Relaxed structures from a DFT study of these cases:
- C on O's site with added H near the interface of amorphous SiO2 on amorphous InGaZnO4
- C on O's site near the interface of amorphous SiO2 on amorphous InGaZnO4

They can include metastable forms and reference structures, such as a clean host or a free molecule. Learned potentials proposed many of the starting structures, and made any amorphous part.

A periodic cell (CGa20HIn20O149Si35Zn20, charge +5), relaxed in r2SCAN:
246
Lattice="11 0 0 0 11 0 0 0 26.3236" pbc="T T T"
O 4.38 2.667 0.019
O 7.355 9.309 0.046
O 6.786 1.419 0.084
Si 9.002 9.709 0.201
In 4.708 5.036 0.256
O 4.497 10.145 0.293
O 1.597 7.354 0.444
Zn 0.236 5.836 0.586
Ga 6.256 10.763 0.579
Zn 8.754 1.806 0.671
O 1.825 10.302 0.82
O 2.095 2.53 0.968
O 9.921 8.621 0.986
O 6.341 6.117 1.219
O 8.912 10.979 1.24
O 9.378 5.657 1.295
Ga 0.993 8.649 1.775
C 6.481 7.038 2.059
In 1.738 0.922 2.202
O 8.72 3.046 2.183
In 8.736 7.341 2.209
Zn 4.459 9.338 2.172
Zn 2.266 3.872 2.321
O 0.659 4.8 2.292
O 3.986 4.921 2.296
O 6.224 10.493 2.402
O 5.479 7.551 2.705
O 2.78 8.403 2.75
Ga 10.296 3.643 2.846
O 0 7.431 3.008
Zn 8.107 10.493 3.048
O 5.822 2.376 3.147
O 3.491 10.971 3.089
O 0.228 1.999 3.158
Zn 3.485 6.657 3.184
O 0.702 10.051 3.244
Zn 7.683 2.474 3.647
Ga 4.63 3.649 3.604
O 2.986 2.791 3.789
O 8.509 8.731 3.888
In 5.271 0.568 4.069
Zn 0.586 5.84 4.079
Ga 2.404 9.843 4.093
O 8.514 0.796 4.432
O 10.088 4.497 4.541
In 10.458 8.634 4.609
O 7.109 6.316 4.686
In 10.712 0.805 4.782
H 6.233 5.898 4.816
O 2.458 6.086 4.761
Zn 6.863 8.284 4.898
O 5.672 9.764 5.01
O 4.889 4.545 5.229
O 1.877 0.499 5.254
Ga 2.749 2.095 5.536
O 7.322 3.091 5.54
O 2.827 8.939 5.611
In 8.274 4.952 5.716
O 4.578 1.701 5.792
O 0.154 7.045 5.892
O 10.817 10.055 5.976
Ga 3.312 5.015 6.186
O 1.952 3.658 6.339
Ga 1.962 7.464 6.346
O 10.27 1.956 6.451
Zn 10.948 3.772 6.458
Zn 4.714 8.971 6.481
In 8.175 1.385 6.587
Ga 5.693 3.404 6.658
O 6.323 7.929 7.047
O 9.626 5.043 7.242
In 1.905 10.437 7.214
O 3.199 6.468 7.286
O 6.783 4.853 7.504
O 8.245 10.526 7.458
O 2.737 1.455 7.644
Ga 10.36 6.742 7.615
O 6.22 1.726 7.655
Ga 4.531 0.919 7.765
O 4.149 3.905 7.768
Zn 10.092 9.871 7.798
O 4.052 10.14 7.817
O 1.451 8.479 7.913
O 9.232 8.102 8.01
Ga 7.537 8.936 8.02
Ga 2.411 3.126 8.359
O 8.591 2.327 8.528
Zn 5.8 6.639 8.492
O 0.435 0.001 8.618
Zn 10.449 1.675 8.628
O 0.566 3.302 8.741
Ga 7.911 4.051 8.786
O 0.591 6.073 8.775
In 2.372 7.095 9.351
Ga 6.721 1.522 9.524
O 4.394 7.712 9.473
O 4.925 0.799 9.71
Ga 10.806 4.689 9.732
O 6.903 9.213 9.712
O 6.562 3.362 9.925
Zn 4.791 4.13 9.851
O 8.982 5.047 9.895
In 4.786 9.659 10.009
O 3.09 3.044 10.125
Zn 0.928 9.835 10.273
O 6.328 6.168 10.391
O 3.521 5.579 10.51
O 7.608 0.768 10.897
O 2.852 10.227 10.871
O 10.265 10.563 10.897
O 1.384 8.078 11.013
In 8.367 9.764 11.14
In 3.136 1.244 11.155
Ga 7.962 5.92 11.269
Ga 4.803 6.741 11.344
O 9.747 2.636 11.443
O 0.54 5.042 11.363
Zn 2.358 4.309 11.492
O 8.974 7.396 11.677
Ga 10.58 1.06 11.999
O 1.28 1.784 12.029
In 7.735 2.625 11.994
O 4.816 8.558 12.016
O 5.647 2.504 12.302
In 0.182 6.989 12.371
O 7.595 4.673 12.567
Zn 10.551 3.948 12.688
In 2.736 9.006 12.832
O 4.588 5.756 13.024
O 7.649 9.547 13.05
O 3.575 1.164 13.186
O 2.229 6.93 13.321
O 2.474 4.226 13.419
O 9.901 0.133 13.482
Si 5.118 1.566 13.562
Zn 8.569 7.902 13.634
Ga 5.798 9.21 13.584
O 5.929 0.163 13.653
O 10.262 5.607 13.695
O 10.458 8.476 13.678
O 1.37 10.278 13.713
In 5.964 4.284 13.936
Si 3.135 5.678 13.861
In 1.907 2.156 14.122
O 8.211 2.155 14.108
Zn 7.876 0.217 14.157
O 10.838 2.728 14.152
Si 10.857 9.97 14.168
O 6.589 7.632 14.263
O 4.104 9.219 14.512
O 5.193 2.572 14.787
Si 9.48 2.623 15.057
Si 9.783 5.556 15.254
O 3.453 5.694 15.432
O 8.644 6.739 15.406
O 9.134 4.115 15.58
O 6.415 5.285 15.591
Si 6.978 6.753 15.589
O 10.436 10.08 15.737
O 2.028 2.116 16.1
Si 4.056 9.715 16.091
O 0.024 5.835 16.22
O 9.764 1.605 16.272
O 5.451 10.515 16.269
O 2.799 10.641 16.428
O 7.945 10.826 16.377
Si 9.565 0.052 16.69
O 4.383 3.724 16.928
O 6.561 7.539 16.92
Si 3.598 5.109 16.954
O 4.093 8.47 17.102
Si 6.549 0.17 17.239
Si 2.487 1.054 17.204
O 6.327 1.763 17.37
O 2.112 4.954 17.57
Si 0.612 5.531 17.691
Si 5.194 7.507 17.8
Si 5.003 2.585 17.871
O 4.479 6.08 17.904
O 3.821 1.485 18.046
O 9.922 10.751 18.218
O 1.329 0.809 18.301
O 10.673 4.49 18.502
O 0.624 6.944 18.475
O 6.56 10.48 18.701
Si 10.959 0.641 19.116
O 5.469 3.335 19.243
O 5.697 8.014 19.246
O 10.159 2.026 19.325
Si 10.509 3.517 19.777
O 2.663 8.003 19.78
Si 5.919 9.51 19.823
Si 1.193 7.322 19.921
O 4.428 9.957 20.312
O 3.31 4.332 20.387
Si 4.886 4.069 20.534
O 0.886 3.419 20.628
O 0.255 10.982 20.553
O 0.222 8.367 20.678
O 9.35 4.061 20.785
O 5.548 5.524 20.925
O 1.312 6.003 20.857
Si 3.411 8.866 20.929
Si 1.906 4.536 21.128
O 6.822 9.405 21.162
Si 0.674 9.72 21.448
O 5.138 3.121 21.814
O 2.267 9.639 21.774
O 4.221 7.78 21.873
O 6.254 0.76 22.047
Si 5.152 6.499 22.136
Si 8.988 3.891 22.334
Si 6.814 10.319 22.502
Si 6.238 2.264 22.584
O 7.694 2.96 22.564
O 2.116 4.415 22.749
O 6.523 7.066 22.861
O 10.927 9.791 22.88
O 8.368 10.545 22.917
O 8.619 5.36 22.974
O 10.245 3.355 23.206
O 8.986 8.025 23.333
O 4.432 5.633 23.352
Si 8.027 6.748 23.453
Si 9.488 9.575 23.513
Si 2.933 5.217 23.843
O 5.986 9.745 23.789
O 5.716 2.186 24.12
O 2.201 6.585 24.335
Si 10.739 3.47 24.746
O 1.157 2.729 24.967
In 6 8.125 24.97
O 2.73 9.125 25.038
O 7.603 6.63 25.055
O 9.635 9.978 25.094
O 3.098 4.287 25.229
O 2.9 0.92 25.312
O 10.677 5.034 25.253
Si 2.664 7.576 25.509
O 9.434 2.925 25.649
Si 2.646 2.54 25.731
Si 5.853 2.53 25.652
O 6.493 4.02 25.93
O 4.26 7.142 25.91
Si 2.973 10.45 25.948
In 8.459 4.869 25.977

A periodic cell (CGa20HIn20O149Si35Zn20, charge +5), relaxed in r2SCAN:
246
Lattice="11 0 0 0 11 0 0 0 26.3236" pbc="T T T"
O 4.648 10.164 0.037
O 4.385 2.771 0.085
O 7.372 9.4 0.068
O 6.811 1.554 0.163
Si 9.029 9.689 0.228
In 4.665 5.171 0.315
O 1.383 7.479 0.462
Zn 0.187 5.799 0.608
Ga 6.316 10.868 0.639
Zn 8.797 1.933 0.667
O 2.214 10.52 0.827
O 2.082 2.596 0.942
O 9.019 0.069 1.125
O 9.084 5.655 1.142
O 9.827 8.579 1.127
O 6.127 6.516 1.202
H 8.911 4.797 1.627
Zn 3.854 9.521 1.803
Ga 0.728 8.505 2.022
O 8.789 3.224 2.21
In 1.878 1.001 2.28
Zn 2.244 3.973 2.278
O 0.541 4.776 2.283
O 3.977 4.919 2.333
C 6.462 7.008 2.311
O 6.269 10.556 2.408
In 8.682 7.336 2.475
O 2.684 8.295 2.763
Zn 8.181 10.676 2.936
Ga 10.409 3.456 3.052
O 0.758 10.086 3.109
O 0.218 1.833 3.199
O 5.796 2.348 3.152
O 10.797 7.348 3.234
O 3.505 10.882 3.197
O 5.64 7.238 3.275
Zn 3.612 6.678 3.36
Zn 7.646 2.568 3.621
Ga 4.568 3.578 3.615
O 2.895 2.705 3.716
O 8.501 9.036 3.802
In 5.32 0.479 4.084
Ga 2.314 9.757 4.144
Zn 0.576 5.77 4.188
O 8.531 0.928 4.374
In 10.677 0.504 4.741
O 10.187 4.343 4.669
O 2.459 6.004 4.777
O 8.232 6.769 4.784
Zn 6.865 8.292 4.766
In 9.887 8.16 5.114
O 4.812 4.427 5.247
O 5.798 9.807 5.161
O 1.846 0.389 5.292
Ga 2.711 2.005 5.52
O 7.322 3.135 5.526
O 2.857 8.822 5.617
O 4.53 1.621 5.766
In 8.208 5.007 5.75
O 10.892 9.752 5.87
O 0.2 6.758 6.053
Ga 3.274 4.93 6.216
O 10.31 1.726 6.441
O 1.936 3.546 6.351
Ga 1.94 7.397 6.404
In 8.182 1.348 6.529
Zn 10.899 3.582 6.457
Zn 4.732 8.883 6.46
Ga 5.686 3.388 6.655
O 6.295 7.82 7.04
O 9.537 4.813 7.343
O 3.152 6.362 7.338
In 1.971 10.347 7.25
O 8.318 10.428 7.324
O 6.762 4.844 7.5
O 6.24 1.691 7.588
Ga 4.556 0.867 7.721
O 2.746 1.364 7.68
Ga 10.323 6.489 7.733
O 9.23 7.967 7.684
Zn 10.148 9.771 7.718
O 4.146 3.824 7.794
O 4.097 10.077 7.808
Ga 7.538 8.876 7.912
O 1.474 8.414 7.964
Ga 2.412 3.038 8.375
O 8.59 2.247 8.501
Zn 5.79 6.594 8.508
Zn 10.446 1.556 8.587
O 0.44 10.889 8.588
Ga 7.994 4.03 8.715
O 0.564 3.181 8.78
O 0.565 5.96 8.916
In 2.368 7.016 9.387
Ga 6.765 1.511 9.469
O 4.388 7.674 9.5
O 6.963 9.194 9.625
O 4.974 0.767 9.669
Zn 4.815 4.077 9.844
O 6.613 3.349 9.879
Ga 10.812 4.512 9.854
O 9.002 5.01 9.919
In 4.817 9.629 9.975
O 3.104 3.008 10.141
Zn 0.936 9.803 10.268
O 6.344 6.162 10.405
O 3.552 5.532 10.537
O 2.87 10.206 10.85
O 7.628 0.771 10.876
O 10.28 10.581 10.875
O 1.394 8.06 11.033
In 8.377 9.772 11.097
In 3.158 1.211 11.153
Ga 7.978 5.911 11.262
O 9.775 2.673 11.421
O 0.575 4.997 11.438
Ga 4.817 6.727 11.353
Zn 2.398 4.269 11.526
O 8.993 7.388 11.664
In 7.735 2.646 11.939
Ga 10.592 1.076 11.978
O 1.297 1.774 12.034
O 4.836 8.558 12.008
O 5.649 2.513 12.279
In 0.184 6.98 12.383
O 7.61 4.675 12.572
Zn 10.539 3.962 12.742
In 2.738 8.991 12.812
O 7.645 9.549 12.997
O 4.603 5.773 13.054
O 3.59 1.166 13.187
O 2.231 6.92 13.331
O 9.909 0.144 13.461
Si 5.132 1.582 13.547
O 2.51 4.213 13.451
O 5.943 0.178 13.641
Zn 8.56 7.916 13.622
Ga 5.795 9.233 13.573
O 10.24 5.632 13.716
O 10.448 8.485 13.681
O 1.374 10.272 13.699
In 5.992 4.297 13.943
Si 3.147 5.678 13.882
Zn 7.894 0.228 14.096
In 1.914 2.15 14.117
O 8.215 2.173 14.066
O 10.84 2.734 14.169
Si 10.859 9.979 14.157
O 6.602 7.691 14.306
O 4.088 9.241 14.493
O 5.21 2.587 14.775
Si 9.461 2.641 15.042
Si 9.761 5.573 15.273
O 8.638 6.763 15.437
O 3.432 5.714 15.459
O 9.104 4.129 15.57
O 6.399 5.322 15.595
Si 6.974 6.786 15.618
O 10.441 10.115 15.728
O 2.016 2.112 16.094
Si 4.031 9.725 16.075
O 0.009 5.823 16.238
O 5.421 10.537 16.244
O 9.729 1.635 16.267
O 7.931 10.833 16.323
O 2.763 10.63 16.445
Si 9.542 0.078 16.663
O 4.376 3.74 16.944
Si 3.58 5.12 16.974
O 6.558 7.538 16.969
O 4.091 8.473 17.074
Si 6.54 0.186 17.188
Si 2.46 1.054 17.206
O 6.318 1.777 17.329
O 2.093 4.939 17.595
Si 0.604 5.551 17.709
Si 5.172 7.526 17.819
Si 4.99 2.575 17.858
O 4.442 6.103 17.93
O 3.81 1.473 18.027
O 9.875 10.819 18.203
O 1.292 0.862 18.313
O 0.659 6.986 18.449
O 10.633 4.566 18.56
O 6.581 10.499 18.649
Si 10.909 0.698 19.111
O 5.465 3.276 19.253
O 5.656 8.071 19.263
O 10.125 2.092 19.372
O 2.674 8.2 19.68
Si 10.417 3.598 19.827
Si 5.937 9.574 19.803
Si 1.287 7.379 19.866
O 4.47 10.082 20.312
O 3.203 3.915 20.39
Si 4.8 3.977 20.523
O 0.168 10.977 20.526
O 1.6 6.044 20.733
O 0.277 8.33 20.7
O 0.722 3.546 20.772
O 9.226 4.155 20.823
O 5.165 5.542 20.799
Si 3.407 9.009 20.88
Si 1.922 4.523 21.13
O 6.883 9.509 21.113
Si 0.649 9.737 21.421
O 2.249 9.766 21.726
O 4.161 7.887 21.813
O 5.258 3.194 21.857
Si 5.061 6.576 22.014
O 6.21 0.754 22.194
Si 8.964 3.903 22.381
O 6.584 6.998 22.39
Si 6.789 10.287 22.53
O 7.772 2.867 22.647
Si 6.267 2.273 22.664
O 2.168 4.533 22.753
O 10.887 9.789 22.846
O 8.31 10.494 23.074
O 10.289 3.458 23.191
O 8.492 5.296 23.214
O 8.987 7.955 23.206
Si 7.866 6.819 23.309
O 4.434 5.841 23.381
Si 9.478 9.491 23.515
O 5.905 9.569 23.687
Si 2.947 5.36 23.856
O 5.745 2.311 24.202
O 2.125 6.666 24.385
Si 10.764 3.553 24.735
O 7.332 6.783 24.887
O 1.183 2.844 24.962
O 2.642 9.234 25.004
O 3.003 1.085 25.148
O 9.716 9.73 25.117
O 3.14 4.39 25.224
O 10.667 5.132 25.231
In 5.842 8.29 25.215
In 8.403 4.998 25.536
O 9.422 3.028 25.593
Si 2.5 7.702 25.556
Si 2.68 2.652 25.722
Si 5.862 2.657 25.734
Si 3.07 10.611 25.773
O 6.48 4.167 26.009
O 4.067 7.275 26.041

A periodic cell (CGa20HIn20O149Si35Zn20, charge +5), relaxed in r2SCAN:
246
Lattice="11 0 0 0 11 0 0 0 26.3236" pbc="T T T"
O 6.817 1.384 0.019
O 4.417 2.675 0.065
O 7.599 9.252 0.065
O 4.588 10.049 0.108
In 4.721 5.049 0.34
Si 9.242 9.747 0.261
O 1.423 7.396 0.5
Ga 6.304 10.694 0.473
Zn 0.172 5.804 0.648
Zn 8.759 1.903 0.699
O 1.99 10.351 0.774
O 2.103 2.506 0.929
O 9.252 5.95 0.923
O 10.066 8.694 1.137
O 8.967 0.064 1.165
O 6.265 6.183 1.272
Ga 0.858 8.564 1.985
Zn 4.291 9.421 2.055
In 1.792 0.892 2.22
O 8.716 3.143 2.196
Zn 2.209 3.877 2.286
O 0.545 4.735 2.306
O 3.942 4.862 2.331
C 6.519 6.88 2.279
O 6.169 10.415 2.276
In 8.761 7.3 2.358
O 2.8 8.327 2.756
Zn 8.076 10.656 2.938
Ga 10.327 3.473 2.986
O 5.779 2.322 3.146
O 5.631 7.257 3.147
O 0.184 1.839 3.167
O 10.889 7.363 3.206
O 0.785 10.083 3.166
O 3.497 10.911 3.152
Zn 3.586 6.631 3.33
Zn 7.63 2.567 3.644
Ga 4.546 3.556 3.631
O 2.885 2.694 3.748
O 8.499 8.987 3.668
In 5.298 0.496 4.075
Ga 2.365 9.771 4.147
Zn 0.574 5.746 4.159
O 8.452 0.875 4.385
O 10.143 4.341 4.64
In 10.66 0.521 4.726
Zn 6.875 8.259 4.667
O 2.449 6.002 4.785
O 8.242 6.803 4.81
In 9.93 8.171 4.991
O 5.723 9.727 5.007
O 1.832 0.379 5.315
O 4.803 4.418 5.255
Ga 2.69 1.998 5.524
O 7.314 3.147 5.532
O 2.848 8.826 5.629
In 8.218 5.02 5.733
O 4.506 1.584 5.773
O 10.81 9.768 5.861
O 0.174 6.78 6.049
Ga 3.26 4.928 6.221
O 10.282 1.744 6.421
O 1.918 3.544 6.367
Zn 10.88 3.598 6.423
Ga 1.926 7.394 6.398
Zn 4.741 8.894 6.439
In 8.162 1.348 6.537
Ga 5.691 3.421 6.677
O 6.273 7.834 7.056
O 9.531 4.824 7.343
O 3.134 6.36 7.343
In 1.964 10.35 7.261
O 8.269 10.432 7.337
O 6.757 4.864 7.504
O 6.224 1.718 7.591
Ga 4.541 0.886 7.722
O 2.728 1.365 7.708
Ga 10.304 6.515 7.731
Zn 10.113 9.761 7.709
O 4.136 3.828 7.8
O 9.213 7.978 7.837
O 4.11 10.088 7.795
Ga 7.523 8.867 7.938
O 1.464 8.42 7.961
Ga 2.39 3.047 8.38
O 8.577 2.256 8.504
Zn 5.769 6.612 8.517
Zn 10.437 1.566 8.569
O 0.408 10.888 8.578
Ga 7.992 4.045 8.71
O 0.548 3.182 8.803
O 0.557 5.964 8.905
In 2.348 7.025 9.389
Ga 6.753 1.529 9.471
O 4.364 7.689 9.519
O 6.932 9.209 9.646
O 4.96 0.787 9.674
Zn 4.8 4.091 9.847
O 6.604 3.368 9.883
Ga 10.801 4.532 9.853
O 8.988 5.02 9.927
In 4.798 9.648 9.97
O 3.087 3.028 10.148
Zn 0.908 9.81 10.257
O 6.328 6.184 10.415
O 3.539 5.546 10.546
O 2.847 10.221 10.842
O 7.611 0.793 10.885
O 10.265 10.593 10.894
O 1.372 8.076 11.039
In 3.136 1.225 11.144
In 8.357 9.792 11.091
Ga 7.965 5.928 11.262
O 9.761 2.691 11.443
O 0.551 5.021 11.446
Ga 4.797 6.751 11.357
Zn 2.375 4.29 11.526
O 8.983 7.396 11.691
In 7.723 2.675 11.934
Ga 10.573 1.09 11.986
O 1.279 1.785 12.04
O 4.809 8.582 12.025
O 5.645 2.545 12.298
In 0.161 7.004 12.396
O 7.607 4.699 12.584
Zn 10.519 3.991 12.756
In 2.718 9.01 12.81
O 7.622 9.569 12.993
O 4.588 5.799 13.067
O 3.58 1.185 13.177
O 2.213 6.942 13.339
O 9.9 0.165 13.485
O 2.495 4.234 13.454
Si 5.116 1.605 13.555
Zn 8.54 7.945 13.633
Ga 5.769 9.26 13.583
O 5.927 0.2 13.664
O 10.43 8.506 13.712
O 1.365 10.289 13.717
O 10.257 5.654 13.762
In 5.977 4.313 13.939
Si 3.128 5.7 13.884
Zn 7.887 0.25 14.074
In 1.899 2.169 14.105
O 8.197 2.194 14.073
O 10.825 2.761 14.184
Si 10.852 10 14.18
O 6.582 7.736 14.337
O 4.061 9.264 14.516
O 5.183 2.608 14.785
Si 9.441 2.665 15.048
Si 9.74 5.594 15.303
O 3.395 5.737 15.469
O 8.612 6.782 15.452
O 9.077 4.15 15.584
O 6.366 5.346 15.594
Si 6.948 6.807 15.63
O 10.453 10.151 15.759
O 2.027 2.139 16.081
Si 4.006 9.746 16.095
O 9.707 1.668 16.283
O 10.949 5.844 16.319
O 5.407 10.542 16.266
O 7.933 10.835 16.338
O 2.741 10.65 16.49
Si 9.539 0.112 16.68
O 4.379 3.768 16.942
Si 3.549 5.128 16.972
O 6.529 7.537 16.997
O 4.066 8.502 17.112
Si 6.542 0.19 17.187
Si 2.446 1.096 17.212
O 6.319 1.781 17.319
O 2.066 4.897 17.592
Si 4.994 2.588 17.83
Si 0.599 5.55 17.757
Si 5.14 7.537 17.837
O 4.388 6.123 17.947
O 3.805 1.502 18.029
O 9.866 10.888 18.231
O 1.266 0.97 18.322
O 0.763 6.988 18.484
O 10.627 4.621 18.676
O 6.59 10.507 18.656
Si 10.896 0.769 19.138
O 5.491 3.287 19.227
O 5.639 8.078 19.293
O 10.088 2.142 19.476
O 2.784 8.139 19.794
Si 5.962 9.583 19.809
Si 10.387 3.65 19.94
Si 1.36 7.36 19.913
O 3.185 3.874 20.312
O 4.509 10.11 20.36
O 0.213 0 20.523
Si 4.777 3.973 20.468
O 5.072 5.57 20.733
O 0.348 8.346 20.699
O 1.637 6.03 20.799
O 0.711 3.552 20.857
Si 3.459 9.044 20.945
O 9.226 4.258 20.962
Si 1.955 4.491 21.134
O 6.904 9.507 21.129
Si 0.683 9.76 21.418
O 5.265 3.27 21.834
O 2.284 9.787 21.765
Si 5.119 6.56 21.958
O 4.279 7.969 21.962
O 6.339 0.851 22.053
O 6.649 6.928 22.355
Si 8.96 4.006 22.529
Si 6.837 10.381 22.492
Si 6.266 2.332 22.64
O 2.333 4.46 22.725
O 7.727 3.01 22.77
O 10.906 9.786 22.829
O 8.35 10.541 23.063
O 10.291 3.463 23.247
O 8.98 8.002 23.347
O 4.479 5.938 23.405
O 8.482 5.371 23.489
Si 7.818 6.902 23.476
Si 9.51 9.546 23.541
O 5.93 9.776 23.712
Si 2.992 5.303 23.883
O 5.64 2.22 24.13
O 2.12 6.597 24.351
In 5.119 8.098 24.428
Si 10.864 3.462 24.77
O 1.281 2.703 24.883
O 7.034 7.142 24.904
O 2.763 9.074 24.986
O 9.818 9.89 25.113
O 3.036 0.928 25.221
O 3.217 4.327 25.209
O 10.866 4.998 25.278
O 9.538 2.908 25.636
Si 2.478 7.556 25.6
Si 2.725 2.517 25.721
Si 5.872 2.539 25.662
In 8.516 4.838 25.756
H 7.423 8.433 25.799
O 6.534 4.031 25.921
Si 3.036 10.461 25.871
O 4.042 7.101 26.008

A periodic cell (CGa20HIn20O149Si35Zn20, charge +5), relaxed in r2SCAN:
246
Lattice="11 0 0 0 11 0 0 0 26.3236" pbc="T T T"
O 4.451 2.741 0.028
O 7.434 9.374 0.045
O 6.848 1.51 0.121
Si 9.072 9.725 0.241
In 4.73 4.952 0.371
O 1.317 7.529 0.451
Zn 0.119 5.814 0.635
Ga 6.353 10.833 0.57
Zn 8.822 1.944 0.676
H 4.089 7.538 0.666
O 2.157 2.589 0.939
O 2.493 10.57 0.906
O 9.214 5.835 1.043
O 8.931 0.078 1.166
O 5.913 6.611 1.161
O 9.881 8.666 1.158
Ga 0.68 8.527 2.01
Zn 4.096 9.69 1.983
O 8.722 3.11 2.226
In 1.893 1.024 2.312
Zn 2.222 3.968 2.293
O 0.539 4.764 2.298
C 6.388 6.969 2.291
O 6.047 10.453 2.32
O 3.983 4.873 2.356
In 8.65 7.251 2.375
O 2.83 8.335 2.716
Zn 8.071 10.611 2.933
Ga 10.326 3.487 2.98
O 0.794 10.093 3.071
O 0.183 1.848 3.171
O 5.755 2.299 3.174
O 10.831 7.353 3.231
O 5.636 7.133 3.314
Zn 3.594 6.679 3.402
O 3.478 10.971 3.351
Zn 7.618 2.531 3.638
Ga 4.538 3.541 3.66
O 8.416 8.942 3.694
O 2.851 2.711 3.75
Ga 2.311 9.74 4.14
In 5.336 0.481 4.172
Zn 0.55 5.742 4.176
O 8.415 0.834 4.387
O 10.145 4.324 4.648
In 10.627 0.52 4.712
O 2.432 5.984 4.782
O 8.219 6.728 4.774
Zn 6.846 8.202 4.778
In 9.854 8.131 5.026
O 5.765 9.731 5.111
O 1.77 0.382 5.338
O 4.789 4.416 5.27
Ga 2.664 1.982 5.538
O 7.286 3.101 5.535
O 2.82 8.806 5.618
In 8.205 4.963 5.729
O 4.488 1.623 5.807
O 10.789 9.741 5.803
O 0.157 6.753 6.044
Ga 3.244 4.916 6.233
O 10.253 1.724 6.418
O 1.904 3.532 6.375
Zn 10.871 3.569 6.429
Ga 1.895 7.384 6.401
In 8.143 1.321 6.548
Zn 4.706 8.867 6.464
Ga 5.661 3.386 6.682
O 6.271 7.806 7.039
O 9.515 4.789 7.34
O 3.12 6.362 7.335
In 1.951 10.342 7.265
O 8.272 10.408 7.339
O 6.743 4.833 7.5
O 6.21 1.685 7.609
O 2.714 1.35 7.727
Ga 10.289 6.475 7.726
O 9.196 7.947 7.739
Zn 10.117 9.737 7.672
Ga 4.524 0.87 7.757
O 4.116 3.825 7.811
O 4.082 10.073 7.804
Ga 7.513 8.85 7.933
O 1.437 8.41 7.956
Ga 2.38 3.034 8.394
O 8.564 2.233 8.511
Zn 5.767 6.573 8.505
Zn 10.417 1.541 8.585
O 0.387 10.865 8.566
Ga 7.979 4.022 8.713
O 0.536 3.157 8.804
O 0.549 5.939 8.895
In 2.342 7.006 9.383
Ga 6.747 1.509 9.485
O 4.365 7.666 9.493
O 6.936 9.188 9.642
O 4.955 0.758 9.692
O 6.596 3.348 9.884
Zn 4.796 4.071 9.861
Ga 10.792 4.506 9.854
O 8.983 5.008 9.916
In 4.796 9.619 9.98
O 3.087 3.005 10.155
Zn 0.902 9.793 10.256
O 6.327 6.162 10.404
O 3.532 5.53 10.539
O 2.841 10.198 10.842
O 7.613 0.774 10.892
O 10.267 10.591 10.883
O 1.37 8.055 11.022
In 8.364 9.776 11.095
In 3.129 1.202 11.156
Ga 7.963 5.913 11.259
Ga 4.799 6.725 11.349
O 9.764 2.678 11.43
O 0.558 5.002 11.434
Zn 2.377 4.268 11.531
O 8.984 7.386 11.666
In 7.728 2.654 11.946
Ga 10.58 1.081 11.988
O 1.283 1.78 12.045
O 4.818 8.557 12.005
O 5.642 2.532 12.288
In 0.169 6.983 12.381
O 7.604 4.682 12.575
Zn 10.532 3.967 12.748
In 2.724 8.992 12.809
O 4.592 5.773 13.05
O 7.639 9.55 12.999
O 3.58 1.168 13.184
O 2.221 6.925 13.327
O 9.902 0.148 13.473
Si 5.121 1.585 13.545
O 2.496 4.219 13.457
O 5.938 0.183 13.623
Zn 8.553 7.919 13.619
Ga 5.788 9.235 13.564
O 10.248 5.635 13.729
O 10.441 8.49 13.686
O 1.368 10.275 13.7
In 5.976 4.293 13.938
Si 3.136 5.684 13.878
Zn 7.888 0.233 14.094
In 1.909 2.156 14.126
O 8.21 2.181 14.076
O 10.835 2.74 14.175
Si 10.856 9.983 14.163
O 6.588 7.685 14.29
O 4.082 9.248 14.487
O 5.194 2.582 14.779
Si 9.458 2.65 15.05
Si 9.76 5.582 15.281
O 8.63 6.769 15.428
O 3.429 5.724 15.455
O 9.105 4.138 15.582
O 6.394 5.317 15.587
Si 6.965 6.783 15.602
O 10.454 10.125 15.739
O 2.014 2.124 16.105
Si 4.034 9.739 16.065
O 5.427 10.551 16.218
O 9.735 1.648 16.277
O 10.995 5.846 16.259
O 7.943 10.845 16.308
O 2.772 10.647 16.444
Si 9.552 0.09 16.668
O 4.386 3.751 16.939
Si 3.579 5.125 16.966
O 6.55 7.54 16.951
O 4.095 8.492 17.072
Si 6.547 0.199 17.162
Si 2.469 1.067 17.213
O 6.326 1.788 17.318
O 2.093 4.927 17.582
Si 0.614 5.558 17.716
Si 5.17 7.532 17.806
Si 5.003 2.589 17.852
O 4.43 6.114 17.926
O 3.821 1.489 18.03
O 9.88 10.838 18.212
O 1.307 0.863 18.327
O 0.709 6.989 18.46
O 10.649 4.579 18.579
O 6.594 10.498 18.611
Si 10.922 0.703 19.125
O 5.491 3.299 19.242
O 5.67 8.067 19.248
O 10.152 2.103 19.399
O 2.729 8.203 19.694
Si 10.447 3.611 19.848
Si 5.98 9.568 19.77
Si 1.341 7.382 19.874
O 4.533 10.086 20.327
O 3.236 3.917 20.389
Si 4.832 3.996 20.517
O 0.181 10.974 20.54
O 0.328 8.333 20.705
O 0.759 3.561 20.784
O 9.265 4.176 20.848
O 5.181 5.561 20.815
O 1.651 6.055 20.752
Si 3.46 9.02 20.89
O 6.984 9.5 21.037
Si 1.964 4.53 21.14
Si 0.694 9.739 21.426
O 2.296 9.785 21.721
O 4.213 7.908 21.838
O 5.302 3.22 21.851
O 6.341 0.795 22.035
Si 5.106 6.591 22.034
Si 9.022 3.922 22.41
O 6.639 6.997 22.402
Si 6.892 10.329 22.42
Si 6.329 2.278 22.61
O 7.81 2.91 22.674
O 2.232 4.54 22.763
O 10.953 9.756 22.867
O 8.397 10.52 23.011
O 10.344 3.429 23.191
O 8.579 5.312 23.254
Si 7.911 6.801 23.344
O 8.999 7.979 23.295
O 4.473 5.886 23.422
Si 9.53 9.516 23.53
O 5.96 9.662 23.568
Si 2.985 5.377 23.875
O 5.782 2.2 24.141
O 2.144 6.7 24.354
Si 10.824 3.533 24.734
O 1.239 2.792 24.934
O 7.309 6.76 24.894
O 2.55 9.29 25.005
O 3.064 1.067 25.128
In 5.995 8.381 25.077
O 9.752 9.828 25.127
O 3.172 4.411 25.245
O 10.793 5.098 25.214
Si 2.337 7.772 25.517
O 9.494 3.008 25.604
Si 2.708 2.617 25.705
Si 5.928 2.598 25.655
In 8.495 4.995 25.668
Si 3.175 10.601 25.765
O 6.544 4.106 25.944
O 3.94 7.309 26.057
O 4.766 10.072 26.152
